Computed values

[PBEsol] Al₂InB₂Sb₄P in Imm2: calculated smallest direct gap = 0.470 eV
[rev-vdW-DF2] GeMoSe₃Te in Pm, on the lattice of SnMoSe3Te: density of states within about 0.2 eV of the Fermi level = 0.492 states/eV per atom
[PBEsol] GaCoGe in P4/nmm, +1.2% biaxial strain in the (001) plane: density of states within about 0.2 eV of the Fermi level = 0.411 states/eV per atom, spin polarisation near the Fermi level = 14.70 %, largest spin moment on one atom = 0.536 μB, magnetocrystalline anisotropy (positive for an easy axis) = 0.023 meV/atom, magnetocrystalline anisotropy per volume (positive for an easy axis) = 0.261 MJ/m³, orbital moment of the most magnetic element = 0.030 μB
[HSE06] MnN₂Se₂ in P-3m1, +3% biaxial strain in the (0001) plane, other dimensions held: calculated band gap = 0.21 eV
[rev-vdW-DF2] SnZrHfTe₆ in R-3: calculated band gap = 0.00 eV
[LDA] InCuCo₄ in F-43m: net moment = 0.67 μB per atom
[LDA+U] C5FeSe5 in C2/c: calculated smallest direct gap = 1.301 eV
[PBEsol] Cu₃Pt₂Rh₂ in C2/m: energy of formation = -0.02 eV per atom
[PBEsol] CoFeSi in Pnma, +1.2% biaxial strain in the (010) plane: net moment = 0.62 μB per atom
[revTPSS] CrTi₃HfC₅ in R3m (remark: doubtful: it includes the strain energy of another functional's geometry): energy of formation = -0.77 eV per atom
[r2SCAN] Mg2Ge3 in Pnnm: volume = 20.6 Å³ per atom
[PBEsol+DMFT] Cu₄Nb₃ in I4/mmm: largest lasting moment of a d shell in the paramagnet = 0.179 μB, largest instantaneous moment of a d shell = 1.796 μB, mass enhancement of the quasiparticles = 1.156
[PET-OMat-S+D3(BJ) (machine-learned potential)] HgPtVLi in F-43m: lowest optical phonon at the zone centre (negative if imaginary) = 154.7 cm⁻¹
[LDA] Al₄CuAg₂Ir in P3m1, +1.5% biaxial strain in the (0001) plane: density of states within about 0.2 eV of the Fermi level = 0.238 states/eV per atom
[PBEsol+U+SOC] MnSnCl6 in P312, on the lattice of MgSnCl6: net moment = 0.62 μB per atom
[optB88-vdW] RuOCl₂ in Immm, at 4 GPa: volume = 17.0 Å³ per atom
[r2SCAN] GaCuPdPt in P4mm: calculated band gap = 0.00 eV
[HSE06] CTi₂ in P-3m1: calculated band gap = 0.00 eV
[LDA] RhHgF₆ in R-3: density of states within about 0.2 eV of the Fermi level = 0.821 states/eV per atom
[PBEsol] InPtU in P-62m: density of states within about 0.2 eV of the Fermi level = 2.136 states/eV per atom, spin polarisation near the Fermi level = 80.53 %, largest spin moment on one atom = 1.929 μB
[PBEsol] Pt₆MnCr in P4/mmm, +2% biaxial strain in the (110) plane (remark: doubtful): energy relative to the unstrained cell = 15.32 meV/atom
[WC] MgSr₂Te₃ in P-3m1: elastic Debye temperature = 224.1 K
[r2SCAN] ZnMgSe₂ in R3m, +2.4% biaxial strain in the (10-10) plane: hole mass (harmonic mean over directions) = 0.409 m_e, energy relative to the unstrained cell = 8.189 meV/atom, mean in-plane stress, positive in tension = 2.201 GPa
[rVV10] Pt₂NpGe₂ in I4/mmm (remark: not the ground state; doubtful: it relaxed to a cell whose proportions differ from the given one's by over 8%): volume = 19.6 Å³ per atom